NiCoAsSb(11-20) (P3m1), 7.4 Å film | DFT-PBEsol | surface energy: 1.19 J/m²
Al4CuRu(100) (I422), 5.9 Å film | DFT-r2SCAN | work function: 4.37 eV
AlGa4Sb5(11-20) (R3m), 4.4 Å film | PBEsol+D3 (remark: doubtful: it includes the strain energy of another functional's geometry) | surface energy: 0.62 J/m²
Al6As2PSb3 (Cm) | DFT-PBE | hole mass (harmonic mean over directions): 0.212 m_e
GaAl3O6 (R3), substitutional Sn impurity at the Al site (site 2 of 3), 16.7% Sn | LAK (remark: doubtful) | net spin moment of the cell: 0.047 μB | largest spin moment on one atom: 0.018 μB
Pt3Co3Fe2 (P-4m2), substitutional Cu impurity at the Fe site (next to 8 Co and 4 Pt), 25% Cu | DFT-PBE | density of states within about 0.4 eV of the Fermi level: 0.956 states/eV per atom | spin polarisation near the Fermi level: -49.67 % | net spin moment of the cell: 21.34 μB | largest spin moment on one atom: 2.936 μB
PtCuSn2 (P-3m1), (10-10) surface, 7.1 Å film | DFT (LDA) | work function: 4.47 eV
Nb2Ag2N3F3 (C2) | DFT-r2SCAN | volume: 13.0 Å³ per atom
YCu2 (Imma) | MACE-MPA-0 (machine-learned potential) | energy of formation: -0.27 eV per atom
AlIn3N4 (Pm) | DFT-PBE | volume: 14.5 Å³ per atom
bcc Fe | DFT (LDA) (remark: doubtful: the cell isn't fully relaxed) | bulk modulus: 287 GPa [experimental value: bulk modulus = 160 GPa (approximate value)]
Rh3Hf (Pm-3m), substitutional Mo impurity at the Hf site, 1 in 8 | DFT-PBE | density of states within about 0.4 eV of the Fermi level: 0.830 states/eV per atom
AlInO3 (R32), neutral In vacancy, 40-atom cell | revPBE | net spin moment of the cell: 3 μB | largest spin moment on one atom: 0.491 μB
ScLuPCl(11-20) (R3m), 7.6 Å film | WC | work function: 3.17 eV
AlWN2 (P3m1) | DFT-PBEsol | volume: 11.0 Å³ per atom
SnGe4SiN8 (Pm), neutral Cu interstitial, 28-atom cell, from the pure elements | LAK (remark: doubtful: it includes the strain energy of another functional's geometry) | defect formation energy: 3.04 eV
AlTi (P-6m2) | DFT (LDA) (remark: doubtful: it includes the strain energy of another functional's geometry) | energy of formation: -0.24 eV per atom [experimental value: AlTi (L10 (γ), P4/mmm): formation enthalpy = -75.3 kJ/mol (298 K)]
CoAuSi2 (Pmn21), (100) surface, 7.0 Å film | DFT-PBEsol | work function: 4.83 eV
Pt5PdFe2 (Fmmm) | DFT-r2SCAN | density of states within about 0.4 eV of the Fermi level: 0.787 states/eV per atom | spin polarisation near the Fermi level: -19.61 % | largest spin moment on one atom: 3.455 μB
CdMgSe2 (P3m1) | DFT-PBE | energy of formation: -0.94 eV per atom
Pd5CdAs (P4/mmm), neutral Cd interstitial, 28-atom cell | DFT (LDA) | density of states within about 0.4 eV of the Fermi level: 0.297 states/eV per atom
V2TaN3 (P-6m2) | WC | density of states within about 0.4 eV of the Fermi level: 0.171 states/eV per atom
NbHfGe2O8 (P422) | AM05 | density of states within about 0.4 eV of the Fermi level: 0.202 states/eV per atom
WGeSi (I4mm), Ti substituting for W, 1 in 9 | DFT-PBE | lattice constant a: 3.287 Å | lattice constant c: 8.107 Å | mean distance from the doped site to its 10 nearest neighbours: 2.687 Å | change in volume per atom: 0.378 %
ZrHfO4 (I-4m2), substitutional F impurity at the O site (next to 1 Hf and 2 Zr), 25% F | DFT-HSE06 | computed widest gap near the Fermi level: 4.682 eV | computed gap between filled and empty levels: 0.000 eV | net spin moment of the cell: 0.981 μB | largest spin moment on one atom: 0.705 μB
GeSi4C (P3m1), neutral native C interstitial, 24-atom cell | GFN1-xTB (tight binding) | density of states within about 0.4 eV of the Fermi level: 0.315 states/eV per atom
Hf2ZrSi3N8 (P1), neutral Si-on-Hf antisite (site 1 of 2), 28-atom cell | DFT-PBEsol | mean outward shift of the defect site's first shell of neighbours: -0.223 Å | largest shift of a host atom: 0.367 Å
TiHf2N3(010) (Immm), 8.9 Å film | DFT-PBE | computed band gap: 0.00 eV
ZnCdCl4 (C2/m) | revPBE+D3(BJ) (remark: doubtful: it includes the strain energy of another functional's geometry) | energy of formation: -1.18 eV per atom
α-Ga2O3 (R-3c), (0001) surface, 4.5 Å film | DFT-r2SCAN | surface energy: 1.34 J/m²
BiSb3Se2Te4, sheet | PBE+D3 | ionization potential: 5.11 eV
Ga2InAlO6 (R3) | DFT (LDA) | bulk modulus: 210 GPa